Simulation summary

Calculations on a (100) slab of Os3Al2Ge2Si (space group No. 118) with DFT-r2SCAN yield a specific surface energy of 2.32 J m⁻².
With DFT-r2SCAN, we obtain for a (001) slab of PbLaBi3Nb2O11Te (space group No. 11) a specific surface energy of 0.57 J m⁻².
With DFT-r2SCAN, we obtain for a (112) slab of WRuSi (space group No. 62) a specific surface energy of 2.26 J m⁻².
Calculations on a (10-13) slab of YNbB4 (space group No. 191) with DFT-r2SCAN yield a specific surface energy of 2.68 J m⁻².
Calculations on a (11-22) slab of Sc2WB6 (space group No. 194) with DFT-r2SCAN yield a specific surface energy of 2.80 J m⁻².
Calculations on a (11-21) slab of Nb3MoB8 (space group No. 191) with DFT-r2SCAN yield a specific surface energy of 1.92 J m⁻².
With DFT-r2SCAN, we obtain for a (112) slab of SrAg2Sn2 (space group No. 139) a specific surface energy of 0.66 J m⁻².
With DFT-r2SCAN, we obtain for the (110) surface of MgAl3As3Te (space group Pmn21) a specific surface energy of 0.56 J m⁻².
Calculations on a (10-1) slab of Sn4Si2TeSe2S5 (space group No. 1) with r²SCAN+rVV10 yield a specific surface energy of 0.20 J m⁻².
Calculations on a (130) slab of NaZnSnBi (space group No. 19) with DFT-r2SCAN yield a specific surface energy of 0.44 J m⁻².
Calculations on a (11-20) slab of Zn3SbTe2 (space group No. 156) with r²SCAN+rVV10 yield a specific surface energy of 0.40 J m⁻².
Calculations on a (100) slab of Sr4LaPt2 (space group No. 15) with DFT-r2SCAN yield a specific surface energy of 0.38 J m⁻².